Simulation summary

According to PBEsol+D3(BJ), monoclinic Au3CuSn4 (#10) (+3% uniaxial strain along [001], other dimensions held) has a N(E) within ~0.2 eV of EF of 0.348 states/eV per atom. According to PBE, an atomically thin sheet of SnTaSe4 has a N(E) within ~0.2 eV of EF of 0.446 states/eV per atom. At the LDA level, rock-salt LaAs (Fm-3m) (remark: doubtful) shows a N(E) within ~0.2 eV of EF of 0.098 states/eV per atom. At the PBEsol level, rhombohedral ZrHfCN (#160) (on the lattice of TiHfCN) shows a N(E) within ~0.2 eV of EF of 0.215 states/eV per atom and a ⟨vF⟩ of 9.189 10⁵ m/s. At the PBEsol level, hexagonal TaS (#194) shows a N(E) within ~0.2 eV of EF of 0.601 states/eV per atom and a ⟨vF⟩ of 5.941 10⁵ m/s. At the PBE+SOC level, AuTlTe2 (I-4m2) (on the lattice of AgTlTe2) (remark: doubtful) shows a N(E) within ~0.2 eV of EF of 0.457 states/eV per atom. According to PBEsol, tetragonal ZrSiO4 (#123) (remark: doubtful) has a N(E) within ~0.2 eV of EF of 0.037 states/eV per atom. According to AM05, orthorhombic Pt3Pd (#65) (+0.5% uniaxial strain along [100]) has a N(E) within ~0.2 eV of EF of 1.819 states/eV per atom. At the PBE level, tetragonal RbGaCuN2 (#115) (+3% uniaxial strain along [001], other dimensions held) shows a N(E) within ~0.2 eV of EF of 0.783 states/eV per atom, an energy relative to the unstrained structure of 3.846 meV atom⁻¹ and a σ (uniaxial, tension positive) of 2.152 GPa. According to PBEsol, hexagonal Hf6BSnSi (#174) has a N(E) within ~0.2 eV of EF of 0.511 states/eV per atom. At the PBE level, cubic V6OsGe (#200) shows a N(E) within ~0.2 eV of EF of 0.874 states/eV per atom. According to PW91, tetragonal AgHgO (#123) (at 2.5 GPa) has a N(E) within ~0.2 eV of EF of 0.382 states/eV per atom and a ⟨vF⟩ of 5.771 10⁵ m/s.